Simulation summary

We ran r2SCAN+rVV10 on NiAs-type CoAs (remark: the magnetic order is undecided) and found that its net magnetization is 0.00 μB/atom.

We ran r²SCAN on the (001) surface of YWC2 (Pnma) and found that its surface energy is 1.84 J/m².

We ran r²SCAN on orthorhombic MgVO$_3$ (No. 63) and found that its r2SCAN full-QHA average linear CTE at 300 K is 1.5 ×10⁻⁶ K⁻¹, its degree of cancellation of the positive thermal expansivity contribution by negative-γ phonon modes at T = 300 K (r2SCAN meta-GGA) is 71 %, its min. directional CLTE (r2SCAN, 300 K) is -3.3 ×10⁻⁶ K⁻¹ and its largest principal thermal expansion coefficient at 300 K calculated with r2SCAN is 4.5 ×10⁻⁶ K⁻¹.

When rhombohedral Ag$_3$SbTe$_3$ (No. 148) is calculated with r2SCAN+rVV10, the V/N is 27.1 Å^3/atom.

When a (10$\bar{2}$)-oriented delta-Y$_2$S$_3$ surface is calculated with r2SCAN+rVV10, the surface energy is 0.61 J/m².

We ran r2SCAN+rVV10 on NaSbI4 (P2/c) and found that its formation enthalpy is -0.73 eV atom⁻¹.

When a (10$\bar{1}$0)-oriented Ta$_2$GaC MAX phase surface (No. 194) is calculated with r²SCAN, the surface energy is 2.06 J/m².

We ran diffusion Monte Carlo on cohesion (with LDA's fixed nodes, against r2SCAN) on NaBa2IO6 (Fm-3m) and found that its DMC correction to E$_{coh}$ is -0.14 eV atom⁻¹.

We ran r²SCAN on monoclinic Ti$_4$CN$_3$ (No. 12) and found that its bulk modulus K is 288 GPa.

We ran r²SCAN on hexagonal Ti$_2$AlN (No. 194) and found that its V/N is 13.1 Å^3/atom.

We ran r2SCAN+U on orthorhombic CrF$_3$ (No. 74) and found that its maximum local magnetic moment is 2.39 Bohr magnetons, its magnetisation μ$_{0M}$ is 0.00 T and its ferromagnetic stabilization energy relative to the lowest competing magnetic order is -22 meV per magnetic atom. Experimentally, CrF3 (R-3c) has an ordered moment of 3 μB (for Cr, 4.2 K).

We ran r²SCAN on a (100)-oriented half-Heusler MgNiSb surface (No. 216) (no spin) and found that its surface energy is 1.23 J/m².

When orthorhombic DyFeAl$_4$ (No. 51) is calculated with r²SCAN, the rigidity modulus is 69 GPa and the Young's modulus is 167 GPa.

When Pb2O3 (P21/c) is calculated with evGW0 from r2SCAN, the evGW0 direct band gap is 2.39 eV.

We ran r²SCAN on monoclinic MnCo$_4$Pb$_6$ (No. 8) and found that its V/N is 21.3 Å^3/atom.

We ran an estimate of the branch point (r2SCAN+rVV10) on orthorhombic Ag$_2$PdO$_2$ (No. 71) (remark: by a rule for s and p bands) and found that its charge neutrality level (CNL) measured from the top of the valence band is 0.33 eV.

We ran HSE on rhombohedral Mg$_2$ZnWO$_6$ (No. 146) and found that its HSE06 Young's modulus is 200 GPa, its HSE06 shear modulus G is 79 GPa and its K$_0$ is 144.1 GPa.

When rhombohedral PbTiO$_3$ (No. 148) is calculated with a photovoltaic cell's simulation (drift-diffusion, with HSE06's gap and AMSET on r2SCAN's bands), the PCE under the lamp is 0 %.

We ran r²SCAN on D03 Mn$_3$Si and found that its ρ$_{calc}$ is 7.12 g/cc, its formation energy ΔE$_{cp}$ relative to the most competing phases is 80 meV/atom, its crystal binding energy relative to isolated atoms is 3.79 eV atom⁻¹ and its N(E$_F$) is 0.52 per eV per atom. Experimentally, Mn3Si (Fm-3m) has a density of 6.6 g/cm³ (cubic, theoretical density).

When tetragonal Ba$_2$YFe$_3$O$_8$ (No. 123) is calculated with r²SCAN, the net magnetization is 0.00 μB/atom.

We ran r²SCAN on orthorhombic SmPtGe$_2$ (No. 71) and found that its V/N is 19.8 Å^3/atom.

When orthorhombic Cs$_2$HfO$_3$ (No. 63) is calculated with r²SCAN, the ρ$_{calc}$ is 6.33 g/cc, the formation energy ΔE$_{cp}$ relative to the most competing phases is -71 meV/atom and the crystal binding energy relative to isolated atoms is 5.40 eV atom⁻¹.

We ran r²SCAN on K2SeO4 (Pnma) and found that its formation enthalpy is -1.55 eV atom⁻¹. As measured, it has a formation enthalpy of -1110 kJ/mol, or -1.6435 eV/atom (298 K).

When TlBiS2 (R-3m) is calculated with r²SCAN, the formation enthalpy is -0.49 eV atom⁻¹.

When Ta2C (Pbcn) is calculated with r²SCAN, the formation enthalpy is -0.65 eV atom⁻¹. In the lab, Ta2C (P-3m1) shows a formation enthalpy of -51 kcal/mol, or -0.737 eV/atom (298 K).

When orthorhombic CaV$_2$O$_5$ (No. 59) is calculated with r2SCAN+U+rVV10, the theoretical direct band gap is 1.69 eV.

When a (110)-oriented cubic VW$_3$ surface (No. 225) is calculated with r²SCAN, the workfunction is 4.80 eV.

When tetragonal Y$_2$FeAl$_4$Ge$_2$ (No. 139) is calculated with r²SCAN, the V/N is 18.6 Å^3/atom.

When NaLa2OsO6 (P21/c) is calculated with HSE, the theoretical direct band gap is 2.70 eV.

When tetragonal AgCuZnSnTe$_4$ (No. 82) is calculated with r²SCAN, the ρ$_{calc}$ is 5.89 g/cc, the formation energy ΔE$_{cp}$ relative to the most competing phases is 11 meV/atom and the N(E$_F$) is 0.03 per eV per atom.

We ran HSE on MgAs2O6 (P-31m) and found that its theoretical band gap E$_g$ is 5.29 eV.

When monoclinic CaV$_3$O$_6$ (No. 5) is calculated with r2SCAN+U, the ρ$_{calc}$ is 4.46 g/cc and the formation energy ΔE$_{cp}$ relative to the most competing phases is 38 meV/atom.